First-principles data

With r2SCAN, we obtain for MgNi2Al in P4/mmm a cell volume per atom of 12.7 Å3/atom. Calculations on As₄Te₅ in P2₁/m, no. 11 with mBJ yield a computed E_gap of 1.13 eV. With PBEsol, we obtain for Co₃O₆Rb in C2/m, no. 12 a computed E_gap of 0.00 eV. Calculations on ordered CsLaTe₀.₅Se₁.₅ in P3m1, no. 156 with LDA (VWN) yield a computed E_gap of 1.55 eV. With EAM (force field), we obtain for Ta4Mo3 in I4/mmm (+2% uniaxial strain along [100]) an elastic strain energy of 3.672 meV atom⁻¹ and a uniaxial normal stress (compression negative) of 3.452 GPa. Calculations on AgCu₂InPd₂ in P6̄m2, no. 187 (at p = 4 GPa) with r2SCAN yield an a-axis lattice constant of 4.336 Å, a c of 5.454 Å, a ρ of 10.52 g cm⁻³, a mean NN distance of 2.578 Å, a shortest center-to-vertex distance in the In coordination polyhedron of 2.504 Å and a distance from indium to the furthest atom in its first coordination sphere of 2.851 Å. Calculations on Ir3CuAl4 in I4/mmm (I4/mmm order with 42% unlike pairs) with PBEsol yield a DOS within ~0.4 eV of E_F of 0.278 states/eV per atom and a total energy with respect to the P4/mmm-ordered phase of 7.125 meV atom⁻¹. With LDA, we obtain for Co₄Sc₃Ta in P4/mmm, no. 123 (ε_biax = +2% in the (001) plane, all other strains zero) a DOS within ~0.2 eV of E_F of 0.963 states/eV per atom. With PBEsol, we obtain for Y6TaO12 in R-3 a ΔH_f of -3.49 eV/atom. With HSE06+D3, we obtain for F₂O₆P₂Si in P3̄, no. 147 (ε_biax = +1.5% in the (0001) plane, all other strains zero) a m_e* of 0.54 m₀. Calculations on C₁₀Co₁₄Sr₅ in Fmmm, no. 69 with PBE yield a ΔH_f of 0.21 eV/atom. With r2SCAN+D3(BJ), we obtain for AsCl₂FO in P2₁/c, no. 14 (at p = 2 GPa) (remark: doubtful) a hole effective mass (harmonic mean over directions) of 4.586 m₀.